DFT results

* InAlP2 (P-4m2) with Ge on 3.12% of the P sites (6.8×10²⁰ cm⁻³), ordered alloy, periodic array of neutral dopants, at the undoped r2SCAN lattice, no spin-orbit coupling: TASK on r²SCAN geometries (remark: not checked against measurements) separation above the conduction band edge of the valley at 0.21 of the way from Γ to Z, undoped host 0.113 eV, change in the conduction valley energy at 0.21 of the Γ→Z path relative to the band edge due to doping 0.001 eV, EC,R − E_CBM (undoped host) 0.117 eV, Δ energy of the R conduction valley above the CBM, doped vs. undoped 0.006 eV